Computed values

A surface Al atom (bonded to 4 O, and to N of the adsorbate; 1.7 Å below the adsorbate-free surface's top heavy atom) beside intact adsorbed trimethyl(pyrrolidino)silane on a-Al2O3 functionalized with OH at 7.2 groups/nm² (θ = 0.90 nm⁻²) was studied in HSE06 ΔSCF on r2SCAN+rVV10 geometries (remark: its lab check passed, but had no case like this; one small patch, and a learned potential made the glass; the surface is metastable, as it has a lower form; a bond of the surface opens), where its core-level Al 2p3/2 binding-energy shift (relative to the substrate's own line) equals 0.81 eV. Within PBEsol ΔSCF on r2SCAN+rVV10 geometries, a surface Al atom (bonded to 3 N, and to C of the adsorbate; level with the adsorbate-free surface's top heavy atom; one of 2 alike) beside intact adsorbed RuCp2 on clean AlN(10-10) (θ = 1.08 nm⁻²) (remark: its lab check passed, but had no case like this; partly dissociated, with a bond stretched by over 18%) is found to have a core-level Al 2p3/2 binding-energy shift (relative to the substrate's own line) of 0.38 eV. A surface Al atom (bonded to 6 Ni and 2 Al, and to N of the adsorbate; 0.4 Å above the adsorbate-free surface's top heavy atom; one of 2 alike) beside intact adsorbed Hf(NMe2)4 on clean NiAl(110) (θ = 1.08 nm⁻²) was studied in r2SCAN ΔSCF on r2SCAN+rVV10 geometries (remark: its lab check passed, but had no case like this), where its core-level Al 2p3/2 binding-energy shift (relative to the substrate's own line) equals 0.20 eV, its initial-state part of the Al 2p3/2 shift (relative to the substrate's own line) equals 0.25 eV and its final-state (screening) part of the Al 2p3/2 shift (relative to the substrate's own line) equals -0.05 eV. A surface Al atom (bonded to 6 Ru and 2 Al, and to F of the adsorbate; 0.1 Å above the adsorbate-free surface's top heavy atom; one of 2 alike) beside intact adsorbed MoF6 on bare RuAl(110) (coverage 1.00 per nm²) was studied in RPBE ΔSCF on r2SCAN+rVV10 geometries (remark: its lab check passed, but had no case like this; partly dissociated, with a bond stretched by over 18%; at best metastable, as a reacted form is lower), where its core-level Al 2p3/2 binding-energy shift (relative to the substrate's own line) equals 0.75 eV.